DFT results

Formula; Symmetry; Theory; Result
WMo₂Al₈; C2/m; DFT-r2SCAN; "R at λ = 450 nm 51 %; R at λ = 550 nm 51 %; R at λ = 633 nm 49 %; R at λ = 650 nm 49 %"
TaNb12Sb3; Pmmm; DFT-r2SCAN; "real permittivity ε′ at 633 nm -0.66; dielectric loss factor ε″ at 633 nm wavelength 28"
wilkmanite (Ni3Se4); C2/m; DFT-r2SCAN; elastic constant C46 -6.1 GPa
BaZnPF; P4/nmm; GW (G₀W₀@r²SCAN); "spectral weight of the quasiparticle peak at the VBM 0.77; Z factor at the conduction band edge 0.80; calculated Eg^SOC 1.47 eV; calculated min. direct gap (incl. SOC) 1.47 eV"
Ni₆SnSb; P4/mmm; DFT-r2SCAN; D(EF) 0.45 per eV per atom
Ca₂Pd₃Sb; R3̄m; DFT-r2SCAN; average volume per atom 20.2 Å³/atom
Pr₃Tl; Pm3̄m; DFT-r2SCAN; "Pr 5d contribution to N(EF) in states per eV per Pr atom 1.11; Tl 6s contribution to N(EF) in states per eV per Tl atom 0.005; Tl 6p contribution to N(EF) in states per eV per Tl atom 0.47"
YCrIrO₆; P3̄1c; r²SCAN+U; "elastic constant C11 276 GPa; elastic constant C12 141 GPa; elastic constant C13 121 GPa; elastic constant C33 183 GPa; elastic constant C44 80.3 GPa; elastic constant C15 16.2 GPa"